Calculated properties

ordered MgHf0.5Zr0.5RhGa (P-4m2)
functional: optB88-vdW
computed energy band gap: 0.00 eV

ordered Mg0.5Zn0.5Pd (Fm-3m)
functional: r²SCAN
unit cell dimension a: 6.167 angstrom
density ρ: 8.569 g/cm^3
⟨dNN⟩: 2.670 angstrom

Fe6GaMg (P4/mmm)
functional: PBEsol+DMFT
computed energy band gap: 0.00 eV

Co7Al (Fm-3m), ε_biax = +0.8% in the (001) plane
functional: v2-sregTM
magnetization M: 1.35 μB per atom